Calculated properties

| formula | symmetry | case | functional | result |
|---|---|---|---|---|
| tetragonal B2CCaPt2 | I4/mmm | keeping the SrPt2B2C lattice | r²SCAN | bulk resistivity at room temperature 23.6 μΩ·cm |
| tetragonal GeHfZn2 | P4/mmm | - | PET-MAD-S 1.6 (machine-learned potential) | elastic stiffness constant C44 56.24 GPa; Poisson's ratio from the Hill-averaged bulk and shear moduli 0.269; aggregate compressional wave velocity VP 4.374 km/s; transverse elastic wave velocity in the polycrystal 2.458 km/s; θD^el 323.0 K |